* GaF3(01-12) surface with one added formula unit of GaF3, ligand transfer F* + AlCl(CH3)2 → CH3* + AlFCl(CH3), which hands CH3 to the added Ga atom (originally bonded to 6 F), surface area of 2.01 nm² per cell: r²SCAN+rVV10 q_Bader(Ga, reacting atom) at the TS 2.17 e, q_Bader(F, reacting atom) at the TS -0.80 e, q_Bader(Al, reacting atom) at the TS 2.44 e, q_Bader(C, reacting atom) at the TS -0.76 e